First-principles data

We ran DFT-PBE on ordered Hf₀.₅Ti₀.₅O₂ (space group Pc, monoclinic) ((001) plane strained biaxially by +0.5%) and found that its strain energy is 0.440 meV/atom and its average in-plane stress (tensile positive) is 1.515 GPa.
When Sn₃GeSi₂N₈ (space group Pm, monoclinic) ((010) plane strained biaxially by -0.8%) is calculated with SevenNet-0 (machine-learned potential), the strain energy is 1.688 meV/atom and the average in-plane stress (tensile positive) is -2.389 GPa.
When NbZr₃N₄ (space group Cmmm, orthorhombic) (+6.75% shear deformation between [001] and [100]) is calculated with PET-OMAD-S (machine-learned potential), the strain energy is 36.52 meV/atom and the τ_shear is 15.38 GPa.
When PtNi₃Si₄ (space group Pm, monoclinic) ((001) plane strained biaxially by -0.5%) is calculated with GFN1-xTB (tight binding) (remark: doubtful: it relaxed to a cell whose proportions differ from the given one's by over 8%), the strain energy is 0.253 meV/atom and the average in-plane stress (tensile positive) is -0.501 GPa.
When ordered Hf₀.₄Zr₀.₆O₂ (space group I4/mmm, tetragonal) ((001) plane strained biaxially by +2.4%) is calculated with MACE-MPA-0 (machine-learned potential), the strain energy is 22.91 meV/atom and the average in-plane stress (tensile positive) is 13.16 GPa.
We ran SevenNet-0 (machine-learned potential) on CdSnSb₂ (space group P3m1, trigonal) (+3% [0001] uniaxial strain, lateral dimensions fixed) and found that its strain energy is 4.814 meV/atom and its σ (uniaxial, tension positive) is 1.426 GPa.
When Sr2HfTiO6 (space group Amm2) (-2% biaxial strain in the (001) plane) is calculated with SevenNet-0 (machine-learned potential), the strain energy is 10.37 meV/atom and the average in-plane stress (tensile positive) is -6.345 GPa.
We ran DFT-PBEsol on wurtzite GaN (space group P63mc) (+1% biaxial strain in the (0001) plane, other dimensions held) and found that its strain energy is 3.141 meV/atom and its average in-plane stress (tensile positive) is 4.524 GPa.
We ran DFT-PBEsol on Cs2SnBrI5 (space group I4mm) (+2.4% biaxial strain in the (001) plane, other dimensions held) and found that its strain energy is 2.929 meV/atom and its average in-plane stress (tensile positive) is 0.470 GPa.
When CdSiNSb (space group P3m1, trigonal) (-0.75% [11̄00] uniaxial strain) is calculated with MACE-MPA-0 (machine-learned potential), the strain energy is 0.280 meV/atom and the σ (uniaxial, tension positive) is -0.557 GPa.
When CsGa7 (space group R-3m) (+1% uniaxial strain along [0001]) is calculated with PET-OMat-S (machine-learned potential), the strain energy is 0.522 meV/atom and the σ (uniaxial, tension positive) is 0.653 GPa.
We ran vdW-DF-C09 on InGa₂As₃ (space group P3m1, trigonal) ((101̄0) plane strained biaxially by -0.8%) and found that its strain energy is 1.145 meV/atom and its average in-plane stress (tensile positive) is -0.954 GPa.
We ran PBEsol+D3 on wurtzite gallium monoarsenide ((101̄0) plane strained biaxially by -1%) and found that its strain energy is 2.205 meV/atom and its average in-plane stress (tensile positive) is -1.573 GPa.
We ran PET-OMat-S (machine-learned potential) on Pb₂CuWO₆ (space group I4/m, tetragonal) (+3% [001] uniaxial strain) and found that its strain energy is 2.858 meV/atom and its σ (uniaxial, tension positive) is 2.241 GPa.
We ran DFT (LDA) on Hg2ZnTe3 (space group Imm2) (+1% uniaxial strain along [010]) and found that its strain energy is 0.472 meV/atom and its σ (uniaxial, tension positive) is 0.493 GPa.
We ran DFT-PBEsol on CuAu-ordered GaP₀.₅As₀.₅ ((100) plane strained biaxially by -1%) and found that its strain energy is 2.646 meV/atom and its average in-plane stress (tensile positive) is -1.736 GPa.
We ran PET-OMat-S (machine-learned potential) on TiWO₅ (space group Pmn2₁, orthorhombic) ((001) plane strained biaxially by -0.8%) and found that its strain energy is 1.959 meV/atom and its average in-plane stress (tensile positive) is -3.004 GPa.
When Cd₂ZnS₂Se (space group Imm2, orthorhombic) (-3.6% [010] uniaxial strain, lateral dimensions fixed) is calculated with PET-MAD-S 1.6+D3(BJ) (machine-learned potential), the strain energy is 9.567 meV/atom and the σ (uniaxial, tension positive) is -3.611 GPa.
When InGa₅P₆ (space group Cm, monoclinic) ((001) plane strained biaxially by +3%) is calculated with r2SCAN+D3(BJ)-ATM, the strain energy is 16.23 meV/atom and the average in-plane stress (tensile positive) is 4.040 GPa.
When Zn₂SnSiO₆ (space group R3, rhombohedral) ((0001) plane strained biaxially by +0.8%) is calculated with rigid-ion Morse (force field), the strain energy is 1.728 meV/atom and the average in-plane stress (tensile positive) is 3.365 GPa.
When YSc₄GaN₆ (space group Cm, monoclinic) ((100) plane strained biaxially by +1%) is calculated with PET-OMat-S (machine-learned potential), the strain energy is 2.867 meV/atom and the average in-plane stress (tensile positive) is 3.846 GPa.
We ran DFT (LDA) on AgInCl₄ (space group C2/m, monoclinic) ((100) in-plane biaxial strain of +1.5%, no out-of-plane cell relaxation) and found that its strain energy is 2.471 meV/atom and its average in-plane stress (tensile positive) is 1.090 GPa.
We ran r2SCAN+rVV10 on WMoS₂Se₂ (space group P3m1, trigonal) ((0001) plane strained biaxially by -2%) and found that its strain energy is 13.29 meV/atom and its average in-plane stress (tensile positive) is -5.684 GPa.
When Cd₄S₂SeTe (space group R3m, rhombohedral) ((0001) plane strained biaxially by -2%) is calculated with Stillinger-Weber (force field), the strain energy is 7.745 meV/atom and the average in-plane stress (tensile positive) is -2.363 GPa.
When rutile (titanium(IV) oxide) (+1.5% [001] uniaxial strain) is calculated with revPBE (remark: doubtful: it includes the strain energy of another functional's geometry), the strain energy is -2.209 meV/atom.
When LaGaSc₂O₆ (space group R3, rhombohedral) ((101̄0) in-plane biaxial strain of -3.6%, no out-of-plane cell relaxation) is calculated with DFT-PBE (remark: doubtful), the strain energy is 35.76 meV/atom.
We ran EAM (force field) on FeCo₃ (space group Pmm2, orthorhombic) ((001) in-plane biaxial strain of +1%, no out-of-plane cell relaxation) and found that its strain energy is 2.706 meV/atom and its average in-plane stress (tensile positive) is 3.764 GPa.
When ZrSi₂O₆ (space group C222, orthorhombic) (-1% [010] uniaxial strain) is calculated with DFT-PBEsol, the strain energy is 0.422 meV/atom and the σ (uniaxial, tension positive) is -0.675 GPa.
We ran SevenNet-l3i5 (machine-learned potential) on ordered Cd₀.₂Hg₀.₈S (space group R3m, rhombohedral) ((0001) in-plane biaxial strain of -2.4%, no out-of-plane cell relaxation) and found that its strain energy is 11.58 meV/atom and its average in-plane stress (tensile positive) is -3.014 GPa.
When ordered ZnS₀.₇₅Se₀.₂₅ (space group P3m1, trigonal) (+2% [0001] uniaxial strain) is calculated with PET-MAD-S 1.6 (machine-learned potential), the strain energy is 2.998 meV/atom and the σ (uniaxial, tension positive) is 2.337 GPa.
When Sn₂HgSeTe₂ (space group P3̄m1, trigonal) ((0001) in-plane biaxial strain of -1.5%, no out-of-plane cell relaxation) is calculated with DFT-PBE (remark: doubtful), the strain energy is 4.680 meV/atom.
When rutile tin(IV) oxide (+1.6% [001] uniaxial strain) is calculated with PBE+D3(BJ), the strain energy is 2.691 meV/atom and the σ (uniaxial, tension positive) is 4.414 GPa.